{"compound": "cubic Y2O3", "space_group": "Ia-3", "system": "N on O's site next to Si on Y's site, charge 0, on the Y site with 6 O at 2.25 to 2.33 Å, atom: O with 1 Si at 1.73 Å and 3 Y at 2.43 to 2.47 Å, 1.7 Å from the defect", "method": "DFT-r2SCAN", "O Bader charge q (ground state) [e]": -1.59, "change in O Bader charge relative to the perfect crystal [e]": -0.12}
{"compound": "monoclinic HfO2", "space_group": "P2_1/c, no. 14", "system": "(N_O + Sr_Hf) complex, +3 charge state, on the oxygen site with 3 hafnium neighbors between 2.04 and 2.14 Å", "method": "DFT-r2SCAN", "atoms-in-molecules (AIM) charge of one oxygen atom 4.6 Å from the defect's center [e]": -1.33, "atoms-in-molecules (AIM) charge of one oxygen atom 5.5 Å from the defect's center [e]": -1.32}
{"compound": "α-Al2O3", "space_group": "R-3c, no. 167", "system": "(Hf_Al + Y_Al) complex, charge -1, atom: O with 2 Al at 1.80 to 2.02 Å, 1 Hf at 2.05 Å and 1 Y at 2.09 Å, 2.0 Å from the defect", "method": "DFT-r2SCAN", "O Bader charge q (ground state) [e]": -1.51, "change in O Bader charge relative to the perfect crystal [e]": 0.16}
{"compound": "α-cristobalite SiO2(101) with 4.9 single silanols per nm²", "system": "surface O atom (bonded to Si, and to Zr of the adsorbate; 0.4 Å below the adsorbate-free surface's top heavy atom) beside the adsorbed product of the step O-Zr(NEtMe)3* + O3 → O-Zr(NEtMe)2(NMeCHMe-OOOH)* (earlier: Zr(NEtMe)4 binds at O-H and loses NEtMe as HNEtMe), coverage 0.61 per nm²", "method": "r2SCAN on r2SCAN+rVV10 geometries", "remark": "the product may have lower forms", "ground-state q_Bader(O) [e]": -1.50, "Bader charge on core-ionised O, counting the hole's positive charge [e]": -0.86}
{"compound": "monoclinic ZrO2", "space_group": "P21/c", "system": "Ta on Zr's site next to a vacancy of O, charge +1, on the O site with 4 Zr at 2.15 to 2.27 Å", "method": "DFT-r2SCAN", "remark": "the vacancy's electrons may be shared out unevenly", "net Bader charge of one oxygen atom located 2.9 Å from the center of the defect, for the lower-valued of 2 kinds of site there [e]": -1.35, "partial charge q from Bader analysis of one O atom 2.9 Å away from the defect center, the higher in signed value of 2 types there [e]": -1.27, "atoms-in-molecules (AIM) charge of one oxygen atom 3.0 Å from the defect's center [e]": -1.28, "atoms-in-molecules (AIM) charge of one oxygen atom 3.2 Å from the defect's center [e]": -1.37, "net Bader charge of one oxygen atom located 3.4 Å from the center of the defect, for the lower-valued of 2 kinds of site there [e]": -1.37, "partial charge q from Bader analysis of one O atom 3.4 Å away from the defect center, the higher in signed value of 2 types there [e]": -1.30}
{"compound": "hydroxylated w-ZnO(0001) with a bridging OH coverage of 5.6 nm⁻²", "system": "surface O atom (bonded to H and Zn, and to In of the adsorbate; 0.4 Å above the adsorbate-free surface's top heavy atom) beside the adsorbed product of the step O-H* + O-InMe2* → (O)2InMe* + CH4 (earlier: InMe3 binds at O-H and loses Me as CH4), coverage 0.92 × 10¹⁴ cm⁻²", "method": "r2SCAN on r2SCAN+rVV10 geometries", "remark": "the slab has an unscreened polarization field; the product may have lower forms", "ground-state q_Bader(O) [e]": -1.30, "Bader charge on core-ionised O, counting the hole's positive charge [e]": -0.83}
{"compound": "Cu2O", "space_group": "Pn-3m", "system": "Mg on Cu's site next to a vacancy of O, charge -1, atom: O with 1 Mg at 1.90 Å and 3 Cu at 1.90 to 2.23 Å, part of the defect", "method": "DFT-r2SCAN", "O Bader charge q (ground state) [e]": -1.26, "change in O Bader charge relative to the perfect crystal [e]": -0.16}
{"compound": "AlSb", "space_group": "F-43m, no. 216", "system": "O on Sb's site at the intrinsic stacking fault on (111), net charge +1 e", "method": "r2SCAN (VASP)", "Bader charge of O at the site nearest the fault plane [e]": -1.7, "closest oxygen–aluminum contact at the position nearest the plane of the fault [Å]": 1.931, "off-center displacement of O at the site closest to the fault plane [Å]": 0.75, "Bader charge of O far from the fault [e]": -1.7, "shortest O–Al bond length far from the fault [Å]": 1.933, "off-center displacement of O far from the fault [Å]": 0.71}
{"compound": "bare Ta(110) slab", "system": "O atom (bonded to 3 Ta of the surface) of adsorbed atomic O, coverage 0.81 × 10¹⁴ cm⁻²", "method": "r2SCAN on r2SCAN+rVV10 geometries", "ground-state q_Bader(O) [e]": -1.24, "Bader charge on core-ionised O, counting the hole's positive charge [e]": -0.81, "core-hole-induced increase in the adsorbate's Bader electron count (overestimates CT)": 0.57}
{"compound": "B1 MgO", "system": "(Al_Mg + Li_Mg) complex, charge 0, atom: O with 1 Al at 1.93 Å, 4 Mg at 2.06 to 2.22 Å and 1 Li at 2.18 Å, 1.9 Å from the defect", "method": "DFT-r2SCAN", "O Bader charge q (ground state) [e]": -1.67, "change in O Bader charge relative to the perfect crystal [e]": 0.00}
{"compound": "zircon-type HfSiO4", "system": "(Ti_Hf + V_O) complex, charge 0, atom: O with 1 Si at 1.66 Å, 1 Ti at 2.06 Å and 1 Hf at 2.22 Å, 2.1 Å from the defect", "method": "DFT-r2SCAN", "remark": "the vacancy's electrons may be shared out unevenly", "O Bader charge q (ground state) [e]": -1.46, "change in O Bader charge relative to the perfect crystal [e]": 0.02}
{"compound": "an extra O atom in amorphous Ta50Si20N30", "system": "in one cell, at the most stable site, with nearby atoms Ta 2.06, Ta 2.16, Ta 2.16, Ta 2.17 Å away", "method": "DFT-r2SCAN", "remark": "a most stable site has a host atom moved to another place, and a lower one may have been missed; a learned potential made the glass", "Bader effective charge of O [e]": -1.29, "O partial volume (approx.) [Å^3]": 4.3, "displacement of the most displaced host atom (N) [Å]": 2.80}
{"compound": "zircon (ZrSiO4)", "system": "(La_Zr + P_Si) complex, net charge 0 e", "method": "DFT-r2SCAN", "2-atom average of the O net atomic charge (Bader) at 1.4 Å from the defect center [e]": -1.50, "atoms-in-molecules (AIM) charge of one oxygen atom 2.5 Å from the defect's center [e]": -1.49, "atoms-in-molecules (AIM) charge of one oxygen atom 2.6 Å from the defect's center [e]": -1.49, "2-atom average of the O net atomic charge (Bader) at 2.8 Å from the defect center [e]": -1.49, "2-atom average of the O net atomic charge (Bader) at 3.0 Å from the defect center [e]": -1.49, "2-atom average of the O net atomic charge (Bader) at 3.8 Å from the defect center [e]": -1.50}
{"compound": "β-Ga2O3", "system": "(Ge_Ga + In_Ga) complex, charge +1, on the Ga site with 4 O at 1.84 to 1.87 Å and the Ga site with 6 O at 1.94 to 2.07 Å, atom: O with 1 Ge at 1.76 Å, 1 Ga at 1.87 Å and 1 In at 2.13 Å, 1.8 Å from the defect", "method": "DFT-r2SCAN", "O Bader charge q (ground state) [e]": -1.30, "change in O Bader charge relative to the perfect crystal [e]": 0.00}
{"compound": "hexagonal La2O3", "space_group": "P-3m1", "system": "Al on La's site next to Si on La's site, charge -1, atom: O with 1 Si at 1.72 Å and 3 La at 2.54 to 2.80 Å, 1.7 Å from the defect", "method": "DFT-r2SCAN", "O Bader charge q (ground state) [e]": -1.56, "change in O Bader charge relative to the perfect crystal [e]": -0.20}